When GeMn<sub>4</sub>Sc<sub>4</sub>Si<sub>3</sub> (Pm, No. 6) is calculated with PET-OMat-S (machine-learned potential), the formation energy is -0.62 eV/atom.
We ran PBEsol on ZrMnCoPb (F-43m) (remark: not the ground state; doubtful: the cells may be in different spin or electronic states, so their differences needn't come from the stated change) and found that its formation energy is 0.10 eV/atom.
When CoFe<sub>2</sub>Ir<sub>7</sub>Ni<sub>2</sub> (Cmm2, No. 35) (2 + 2 superlattice) is calculated with HSE06 (remark: doubtful: it includes the strain energy of another functional's geometry), the formation energy is -0.03 eV/atom.
When V2Ru3Ge2 (R3m) is calculated with PET-OMat-S (machine-learned potential), the formation energy is -0.32 eV/atom.
When AuSiSr (P-6m2, No. 187) is calculated with WC, the formation energy is -0.67 eV/atom.
When AgAsGa<sub>3</sub>PSe<sub>2</sub> (Pmm2, No. 25) (3 + 3 superlattice) is calculated with HSE06, the formation energy is -0.52 eV/atom.
When Ti2MgZnGa2 (P-6m2) (1 + 1 superlattice) is calculated with r2SCAN, the formation energy is -0.27 eV/atom.
We ran PBEsol on MgCdHg2Se4 (Pmm2) and found that its formation energy is -0.54 eV/atom.
When L21 Ru<sub>2</sub>SiV is calculated with RPA@PBEsol (remark: not the ground state; doubtful: it includes the strain energy of another functional's geometry), the formation energy is -0.57 eV/atom.
We ran r2SCAN on IrRhTaZn (I-4m2, No. 119) and found that its formation energy is -0.66 eV/atom.
When CuHf<sub>2</sub>PdTi<sub>2</sub> (Cmm2, No. 35) (2 + 2 superlattice) is calculated with MACE-MPA-0 (machine-learned potential), the formation energy is -0.28 eV/atom.
When AlCo<sub>3</sub> (Fm-3m, No. 225) is calculated with r2SCAN, the formation energy is -0.26 eV/atom.
We ran PET-OMAD-S (machine-learned potential) on Ru3P2 (P-3m1) and found that its formation energy is -0.53 eV/atom.
We ran PET-OMat-S (machine-learned potential) on HfInN<sub>2</sub> (P4/mmm, No. 123) (1 + 1 superlattice) and found that its formation energy is -0.60 eV/atom.
We ran PET-OMAD-S (machine-learned potential) on GeSiY (P6/mmm, No. 191) (2 + 2 superlattice) and found that its formation energy is -0.58 eV/atom.
When Br<sub>2</sub>H<sub>2</sub>Se<sub>2</sub>TiZr (R3m, No. 160) (1 + 1 superlattice) is calculated with rev-vdW-DF2, the formation energy is -1.13 eV/atom.
When NbO2 (P42/mnm) is measured, the formation enthalpy is -797 kJ/mol (rutile type). When rutile niobium(IV) oxide (P4<sub>2</sub>/mnm, No. 136) is calculated with HSE06 (remark: doubtful: it includes the strain energy of another functional's geometry), the formation energy is -2.64 eV/atom.
We ran PBEsol on GdPd<sub>2</sub>Zr<sub>2</sub> (I4/mmm, No. 139) and found that its formation energy is -0.44 eV/atom.
When Pd<sub>2</sub>PtYb (P4/mmm, No. 123) is calculated with HSE06 (remark: doubtful: it includes the strain energy of another functional's geometry), the formation energy is -0.63 eV/atom.
When Ca<sub>2</sub>MoO<sub>8</sub>W (I-4, No. 82) (1 + 1 superlattice) is calculated with r2SCAN, the formation energy is -2.83 eV/atom.
When AuGeLa<sub>2</sub>SiZn (P3m1, No. 156) (2 + 2 superlattice) is calculated with r2SCAN, the formation energy is -0.85 eV/atom.
We ran PBEsol+D3(BJ) on ordered AlSb<sub>0.5</sub>As<sub>0.5</sub> (Cmmm, No. 65) (1 + 1 superlattice) and found that its formation energy is -0.09 eV/atom.
We ran LDA on B₂GePTi₄ (P6̄m2, #187) (remark: doubtful: it includes the strain energy of another functional's geometry) and found that its formation energy is -0.71 eV/atom.
When AgCuSSeSr<sub>2</sub>Te<sub>4</sub>Y<sub>2</sub> (Amm2, No. 38) (1 + 1 superlattice) is calculated with PBEsol, the formation energy is -1.35 eV/atom.